Q: What does r²SCAN+rVV10 give for the neutral point defect v_Se (site 1 of 4) in rhombohedral Cd2SSe [R3m] (relative to the pure elements, supercell of 48 atoms) (remark: doubtful: it includes the strain energy of another functional's geometry)?
A: The defect formation energy is 3.02 eV.

Task: estimate the DFT-PBEsol result for a neutral Y interstitial in YCu4Ga [Cmmm] (36-atom cell).
Answer: density of states within about 0.4 eV of the Fermi level 0.436 states/eV per atom

Task: estimate the rev-vdW-DF2 result for orthorhombic Au7InSn2Sb2 [Fmmm].
Answer: density of states within about 0.4 eV of the Fermi level 0.440 states/eV per atom

Q: What does PBEsol+D3(BJ) give for a two-dimensional structure of orthorhombic NaCN4H3O [Pmma] (1L)?
A: The electron affinity is 1.28 eV.

Task: estimate the SOGGA result for a (11-20)-oriented rhombohedral CuGePS surface [R3m] (5.6 Å thick).
Answer: calculated band gap 0.00 eV

Task: estimate the r²SCAN+D3(BJ) result for a two-dimensional structure of hexagonal vanadium diselenide (VSe2) [P63/mmc] (4-layer slab).
Answer: mean distance to the nearest neighbour 2.489 Å, height between the outermost atoms 21.80 Å and mean spacing of the layers 6.224 Å

Task: estimate the mBEEF result for rhombohedral Mg4PtSn [R-3m].
Answer: density of states within about 0.4 eV of the Fermi level 0.396 states/eV per atom

Task: estimate the DFT-PBEsol result for a (11-20)-oriented hexagonal ZrNbRuC surface [P-6m2] (4.7 Å thick).
Answer: work function 3.69 eV

Q: What does SevenNet-0 (machine-learned potential) give for a (11-20)-oriented rhombohedral Ti2In2N surface [R-3m] (10.9 Å thick)?
A: The surface energy is 1.05 J/m².

Task: estimate the DFT-PBEsol result for Np2Ni2In [P4/mbm] (remark: not the ground state).
Answer: density of states within about 0.4 eV of the Fermi level 2.701 states/eV per atom, spin polarisation near the Fermi level 73.49 % and largest spin moment on one atom 3.152 μB

Q: What does HSE12 give for rhombohedral CaZnPH [R-3m]?
A: The calculated smallest direct gap is 3.334 eV.

Task: estimate the r²SCAN+SOC result for MgTi2Pt2 [P4/mbm].
Answer: density of states within about 0.2 eV of the Fermi level 0.502 states/eV per atom

Q: What does PET-OMat-S (machine-learned potential) give for a (101)-oriented tetragonal V4CrIr5 surface [P4/mmm] (10.7 Å thick)?
A: The surface energy is 2.64 J/m².

Task: estimate the PET-OMat-S (machine-learned potential) result for monoclinic Cs2BaCd2S4 [C2/m].
Answer: energy of formation -1.17 eV per atom

Q: What does DFT-PBEsol give for the (100) surface of CeIr2Ge2 [P4/nmm] (4.2 Å film)?
A: The work function is 3.63 eV.

Task: estimate the DFT-PBEsol result for a (0001)-oriented hexagonal Nb3Se4 surface [P63/m] (5.1 Å thick).
Answer: work function 4.38 eV